DFT results

formula	space group	functional	remark	enthalpy of mixing ΔH$_{mix}$ from the C2/m end members Y$_{5}$Si$_{2}$O$_{12}$ and La$_{5}$Si$_{2}$O$_{12}$ [meV per atom]
Y$_{4}$LaSi$_{2}$O$_{12}$	C2/m	DFT-HSE06	doubtful: the cell and its end members may not have kept one structure	-5.796
YLa$_{4}$Si$_{2}$O$_{12}$	Cm	SevenNet-0 (machine-learned potential)	doubtful: the cell and its end members may not have kept one structure	3.842